Simulation summary

VCrMnSi [F-43m] | r²SCAN | absorption cross section per particle volume (C_abs/V) for a small sphere immersed in water, 400 to 700 nm: 6.4 μm²/μm³ | absorption cross section per particle volume (C_abs/V) for a small sphere immersed in water, 700 to 1350 nm: 2.4 μm²/μm³
PdGe [P63/mmc] | r²SCAN | imaginary part of the interband dielectric function at 3 eV: 8.2 | imaginary part of the interband dielectric function at 5 eV: 8.9